Computed values

Within PBE+U, Ba1 Cr1 O7 Si2 (space group Cmcm) is found to have a total magnetic moment per atom of 0.18 μB/atom. Heusler MnNi₂Sb (space group Fm3̄m) was studied in DFT (LDA), where its total magnetic moment per atom equals 0.90 μB/atom. In the lab, it shows a saturation moment per atom of 0.88 μB (L2_1). Within WC, Al1 Ga1 Mn4 P4 (space group C2/m) is found to have a total magnetic moment per atom of 0.19 μB/atom. Within BLYP, cubic perovskite CaCrO₃ (pressurized to 2.5 GPa) is found to have a total magnetic moment per atom of 0.40 μB/atom.